DFT results

ωB97M-V//ωB97X-D3(BJ) gives the splitting of Rh(CO)(N2)⁺ in vacuum into neutral Rh(N2) and the CO cation (remark: not checked against measurements) a 0 K dissociation energy of 8.60 eV.
ωB97M-V//ωB97X-D3(BJ) gives the gas-phase dissociation Htfac⁻ → CH3C(O)CHCCF3⁻ + OH (parent molecule: trifluoroacetylacetone (enol)) (remark: not checked against measurements) a 0 K dissociation energy of 3.25 eV.